LAK on r²SCAN geometries run on cubic SrTiO3 (Pm-3m) with Cl on 1.23% of the O sites (6.2×10²⁰ cm⁻³), periodic array of neutral dopants, at the undoped r2SCAN lattice, no spin-orbit coupling (remark: the same calculation in HSE06 missed its lab check; forms that distort the whole host were lower) finished: Fermi level position with respect to the valence band edge (EF − Ev) = 2.664 eV, electron Drude effective mass = 0.754 m0, ωp (unscreened) = 1.07 eV
TASK on r²SCAN geometries run on F-43m AlP containing 7.6×10²⁰ cm⁻³ of Te_P defects (3.12% of P sites), periodic array of neutral dopants, at the undoped r2SCAN lattice, no spin-orbit coupling (remark: the same calculation in HSE06 missed its lab check; the Fermi level is uncertain) finished: Fermi level position with respect to the valence band edge (EF − Ev) = 2.767 eV
TASK on r²SCAN geometries run on MgZnO2:In (space group Pmc2₁) with In substituting 6.25% of Mg, [In_Mg] = 1.3×10²¹ cm⁻³, ordered alloy, periodic array of neutral dopants, at the undoped r2SCAN lattice, no spin-orbit coupling (remark: the same calculation in HSE06 missed its lab check; the Fermi level is uncertain) finished: Fermi level position with respect to the valence band edge (EF − Ev) = 4.209 eV, upward shift of the absorption onset energy = 0.442 eV
TASK on r²SCAN geometries run on S-substituted AlP (F-43m, P-site dopant fraction 6.25%, dopant concentration 1.5×10²¹ cm⁻³), periodic array of neutral dopants, at the undoped r2SCAN lattice, no spin-orbit coupling (remark: the same calculation in HSE06 missed its lab check) finished: Fermi level position with respect to the valence band edge (EF − Ev) = 3.034 eV, electron Drude effective mass = 0.425 m0, ωp (unscreened) = 2.22 eV
TASK on r²SCAN geometries run on diamond (Fd-3m) with As on 0.781% of the C sites (1.4×10²¹ cm⁻³), periodic array of neutral dopants, at the undoped r2SCAN lattice, no spin-orbit coupling (remark: the same calculation in HSE06 missed its lab check) finished: Fermi level position with respect to the valence band edge (EF − Ev) = 4.471 eV, electron Drude effective mass = 0.386 m0, ωp (unscreened) = 2.23 eV
DFT (r2SCAN) run on Se-doped cubic BN (F-43m) with 6.25% of the N sites substituted (5.3×10²¹ cm⁻³), periodic array of neutral dopants, at the undoped r2SCAN lattice, no spin-orbit coupling (remark: the same calculation in HSE06 missed its lab check; the Fermi level is uncertain) finished: Fermi level position with respect to the valence band edge (EF − Ev) = 5.269 eV
DFT (r2SCAN) run on MgZnO2:Cl (space group Pmc2₁) with Cl substituting 6.25% of O, [Cl_O] = 2.6×10²¹ cm⁻³, ordered alloy, periodic array of neutral dopants, site beside 2 Mg and 2 Zn, at the undoped r2SCAN lattice, site symmetry m, no spin-orbit coupling (remark: the same calculation in HSE06 missed its lab check; another form is close in energy, and other methods may prefer it) finished: Fermi level position with respect to the valence band edge (EF − Ev) = 4.344 eV, upward shift of the absorption onset energy = 1.712 eV, electron Drude effective mass = 0.603 m0, ωp (unscreened) = 2.46 eV
TASK on r²SCAN geometries run on In2O3 (Ia-3) with Hf on 1.56% of the In sites (4.8×10²⁰ cm⁻³), periodic array of neutral dopants, site beside 6 O, at the undoped r2SCAN lattice, site symmetry 2, no spin-orbit coupling (remark: the same calculation in HSE06 missed its lab check; another form is close in energy, and other methods may prefer it) finished: Fermi level position with respect to the valence band edge (EF − Ev) = 3.434 eV, upward shift of the absorption onset energy = 0.778 eV, electron Drude effective mass = 0.350 m0, ωp (unscreened) = 1.37 eV